| formula | case | method | remark | result |
|---|---|---|---|---|
| Si(111)-2×2 with adatoms, otherwise clean | reaction Cl* + H* → HCl(g) (recombinative desorption) at an adatom and the nearest rest atom (Si-Cl and Ge-H), surface cell area 1.54 nm² | r2SCAN+rVV10 | this method missed its lab check on barriers | Ea 1.95 eV; Eb,rev referenced to the adsorbed products 0.06 eV; overall barrier height, largest energy difference between any state and a later, higher one, counting desorption 2.22 eV |
| Si(111) with every top Si atom bearing a single F | etch step (*Si)3SiF + HF(g) → (*Si)2SiF2 + *SiH (HF breaking the Si-Si back bond), surface unit cell of 1.15 nm² | ωB97M-V//r2SCAN+rVV10 with a CCSD(T) cluster correction | r2SCAN+rVV10 missed its lab check on barriers | intrinsic barrier from the adsorbed state 1.91 eV; ΔETS (relative to the separated reactants) 1.80 eV; reverse barrier 2.26 eV; effective activation energy Ea,eff (largest uphill climb from any state to a later one) 1.91 eV |
| bare Ru(0001) surface | reaction C4H10O3P* + H2O → BuPO3H2 + OH* at a full inhibitor layer of butylphosphonic acid (bound by BuPO3H2 → PC4H10O3* + ½ H2; 5.7 per nm²), 1.57 nm² surface unit cell | r2SCAN+rVV10 | this method missed its lab check on layers' densities and losses; a higher saddle may lie on the way; a lower path may exist; includes a rearrangement of the surface | transition-state energy relative to the adsorbed state 1.72 eV |
| α-cristobalite SiO₂(101) slab terminated by 4.9 single Si–OH groups per nm² of surface | etch step (*O)SiF3 + PF5(g) → *OPF4 + SiF4(g) (PF5 breaking the last Si-O back bond; once the site has reacted with 2 HF), 1.63 nm² supercell | HSE06-D3(BJ)//r2SCAN+rVV10 with a ωB97M-V cluster correction | r2SCAN+rVV10 missed its lab check on barriers | ΔE‡ relative to the adsorbed reactants 1.80 eV; ΔETS vs. isolated reactants 1.46 eV; reverse activation barrier with respect to the adsorbed final state 1.85 eV; overall activation barrier including desorption (largest uphill energy difference from any state to a later one) 1.80 eV |
| disordered RuO2 layer on Ru(0001), with 3.8 OH per nm² (a model of ruthenium's native oxide) | reaction pyridine → C5H5N* (in which its C bonds to the surface's O), 1.57 nm² cell | r2SCAN+rVV10 | this method missed its lab check on barriers; a higher saddle may lie on the way; includes a rearrangement of the surface; one patch of a glass that a learned potential made | transition-state energy relative to the adsorbed state 2.22 eV |
| amorphous HfO2 with 6.7 OH per nm² | reaction O-H* + HfCl4 → O-HfCl3* + HCl, 1.19 nm² cell | r2SCAN+rVV10 | this method missed its lab check on barriers; one patch of a glass that a learned potential made | transition-state energy relative to the adsorbed state 1.20 eV; saddle-point energy relative to the isolated reactants -1.64 eV |
| amorphous MoO3 with 4.1 OH per nm² (a model of molybdenum's native oxide) | reaction O-H* + Ru(EtCp)(NC4H4) → O-Ru(EtCp)* + pyrrole (Ru(EtCp)(NC4H4) = (ethylcyclopentadienyl)(pyrrolyl)ruthenium), 1.46 nm² cell | HSE06-D3(BJ)//r2SCAN+rVV10 | r2SCAN+rVV10 missed its lab check on barriers; from a constrained structure, not a true saddle; one patch of a glass that a learned potential made | transition-state energy relative to the adsorbed state 1.06 eV; saddle-point energy relative to the isolated reactants -0.28 eV |
| clean TiN(100) | reaction SiMe3(OMe) → C4H11OSi* + H* (by C-H scission, on the surface's metal atoms; SiMe3(OMe) = methoxytrimethylsilane), 1.16 nm² surface unit cell | r2SCAN+rVV10 | this method missed its lab check on barriers | transition-state energy relative to the adsorbed state 1.55 eV; saddle-point energy relative to the isolated reactants 0.52 eV |
| Au(111) with a terrace F coverage of 0.9 nm⁻² | etch step *Au + *F → AuF(g) (the Au is an adatom, and takes F from the terrace), surface unit cell of 1.16 nm² | RPBE//r2SCAN+rVV10 | not checked against measurements; a higher saddle may lie on the way | Ea 0.00 eV; reverse barrier height referenced to the adsorbed products 0.17 eV; maximum energy climb along the path through desorption, from any state to a later one 1.33 eV |
| amorphous InGaZnO₄ with 6.9 OH groups per square nanometer | reaction O-Zr(NEtMe)3* + H2O → O-Zr(NEtMe)2(OH)* + HNEtMe (co-reactant's ligand exchange; following O-H* + Zr(NEtMe)4 → O-Zr(NEtMe)3* + HNEtMe; the grafted Zr is bonded to one O and one OH of the surface), surface cell area 1.16 nm² | rev-vdW-DF2//r2SCAN+rVV10 | r2SCAN+rVV10 missed its lab check on barriers; a barrierless path may exist; a lower path may exist; one patch of a glass that a learned potential made | forward reaction barrier from the adsorbed state 0.27 eV; energy of the transition state above the separated reactants -0.61 eV; Eb,rev referenced to the adsorbed products 0.93 eV; overall barrier height, largest energy difference between any state and a later, higher one, counting desorption 0.52 eV |
| Ge(111), with one H on each top Ge atom | etch step (*Ge)3GeH + HF(g) + HF(g) → (*Ge)3GeF + HF(g) + H2(g) (HF replacing H, with a second HF as the proton's relay), 1.25 nm² cell | HSE06-D3(BJ)//r2SCAN+rVV10 | r2SCAN+rVV10 missed its lab check on barriers | ΔE‡ relative to the adsorbed reactants 1.41 eV; ΔETS vs. isolated reactants 0.93 eV; reverse activation barrier with respect to the adsorbed final state 1.63 eV |
| hydroxylated anatase TiO₂(001) carrying 4.7 singly coordinated OH per nm² | etch step HBr(g) → Br (on 1 Ti) + H (on 1 O) (HBr splitting its H-Br bond, starting over Ti and O), surface unit cell of 1.28 nm² | RPBE//r2SCAN+rVV10 | not checked against measurements | intrinsic barrier from the adsorbed state 0.29 eV; ΔETS (relative to the separated reactants) 0.39 eV; reverse barrier 0.21 eV; effective activation energy Ea,eff (largest uphill climb from any state to a later one) 0.39 eV |
| β-Si3N4(0001) with 6.0 OH and 6.0 NH per nm² | reaction N-H* + HfCl4 → N-HfCl3* + HCl, 1.50 nm² cell | ωB97M-V//r2SCAN+rVV10 | r2SCAN+rVV10 missed its lab check on barriers; a higher saddle may lie on the way; a lower path may exist; includes a surface proton's move; other bonds change too; the slab has a lower form | transition-state energy relative to the adsorbed state 2.67 eV |
| bare monoclinic ZrO2(-111) | etch step PF3(g) → F (on 1 Zr) + PF2 (on 1 O and 2 Zr) (PF3 breaking its P-F bond), 1.33 nm² cell | RPBE//r2SCAN+rVV10 | not checked against measurements; the path starts from an adduct; the saddle covers only a later part of the step | ΔE‡ relative to the adsorbed reactants -0.04 eV; ΔETS vs. isolated reactants -0.14 eV; largest energy rise from any state to a later one on the reaction profile (overall barrier) 0.00 eV |
| H-covered GaP(001)-2×2 | reaction Mg(C5H5)2(g) + H* → MgC5H5* + C5H6(g) (exchange with a surface group; the molecule's C atom bonds to the surface group's H atom, and the rest of the molecule stays on the surface) at a surface P atom, each dimer carrying one hydrogen atom, supercell area 1.18 nm² | HSE06-D3(BJ)//r2SCAN+rVV10 | not checked against measurements | forward reaction barrier from the adsorbed state 1.11 eV; energy of the transition state above the separated reactants 0.15 eV; Eb,rev referenced to the adsorbed products 0.75 eV; overall barrier height, largest energy difference between any state and a later, higher one, counting desorption 1.11 eV |
| α-Al₂O₃(0001), hydroxylated, 15.3 bridging OH groups/nm² | reaction O-H* + O-SiH2I* → (O)2SiH2* + HI (later ligand exchange; following O-H* + SiH2I2 → O-SiH2I* + HI; the grafted Si is bonded to one O of the surface), surface cell area 1.37 nm² | rev-vdW-DF2//r2SCAN+rVV10 | r2SCAN+rVV10 missed its lab check on barriers; a lower path may exist; the products lie above the transition state; the saddle covers only part of the step | Ea 0.63 eV |